DFT results

[DFT-r2SCAN] Mg₃Cd₃Se₂Te₄ in P3m1, substitutional vanadium on the cadmium site (site 1 of 3), site fraction 1/9: cell parameter a = 4.467 Å, cell length c = 22.02 Å, mean dopant–neighbour distance over the 4 closest atoms = 2.680 Å, volume change per atom = -0.813 %
[DFT-PBEsol] Ni₉Al₂Ge in P4/mmm, neutral nickel-site vacancy (site 1 of 4), 48-atom supercell: density of states within about 0.4 eV of the Fermi energy = 0.940 states/eV per atom, spin polarization near the Fermi level = -16.94 %, net spin magnetic moment per cell = 5.366 μB, maximum atom-resolved spin moment = 0.222 μB
[DFT-HSE06] Mg₃Hf₂ in R3̄m, (112̄0) surface plane, 11.1 Å thin film: calculated band-gap energy = 0.00 eV
[OFR2] Y₃Au₂Al₃ in P31m: density of states within about 0.4 eV of the Fermi energy = 0.629 states/eV per atom
[EV93] B₄PAs₂Sb in Cm, (010) surface plane, 8.5 Å thin film: CBM depth below vacuum = 4.38 eV
[vdW-DF-C09] Mg₅Ni₃O₈ in R3̄m, neutral nickel-on-magnesium antisite defect (site 1 of 3), supercell size: 32 atoms, reference: pure elements (remark: doubtful: it includes the strain energy of another functional's geometry): formation energy = 4.54 eV
[DFT-PBEsol] CoPd₄Al₅ in P4/mmm, (110) surface plane, 8.5 Å thin film: work function Φ = 4.81 eV
[DFT-HSE06] Ta3W3Mo in Cm, neutral Ta vacancy (site 3 of 3), 28-atom cell: density of states within about 0.4 eV of the Fermi energy = 0.577 states/eV per atom